DFT results

crystal & space group & system & method & result \\
\hline
(100) ordered OsGa2.5Al0.5 surface & Cmm2, #35 & - & r2SCAN & surface energy per unit area 1.6 J/m2 \\
NaCu7Ti2Se8 & F-43m, #216 & temperature: 300, bands: hse06, carriers: electrons, doping: 19 & AMSET without the carriers' screening of phonons (r2SCAN's bands fitted to HSE06's, with spin-orbit coupling) & thermoelectric power from AMSET for 10¹⁹ electrons/cm³ at 300 K -603 μV K⁻¹; AMSET power factor at 300 K and optimal electron doping 7.5 μW/(cm K²); AMSET power factor at 300 K and optimal electron doping along the most favourable axis 7.5 μW/(cm K²); ratio of the maximum n-type power factor along the best axis to the worst-axis power factor at the same carrier concentration (AMSET, 300 K) 1.0; peak n-type ZT at 300 K with an assumed lattice thermal conductivity 0.21 \\
TiPt7BeSi & I4mm & - & r2SCAN & mass per unit volume 16.34 g cm⁻³; energy above the convex hull of competing phases 12 meV/atom; energy of cohesion 6.07 eV/atom; DOS at the Fermi level 0.44 per eV per atom \\
Ga3OBr5 & P-1 & - & HSE06 & computed smallest direct band-gap energy E_g,dir 4.21 eV \\